crystal; symmetry; case; functional; density of states within about 0.4 eV of the Fermi level [states/eV per atom]
Ti5Mo5Ge3Si3; Cm, no. 8; neutral titanium antisite on the molybdenum site (4-fold site), 32-atom host supercell; DFT-LDA; 0.540
Pd2Au5Zn; Pbam, no. 55; lithium dopant on a gold site (site 2 of 3), doped with 10% lithium; HSE; 0.204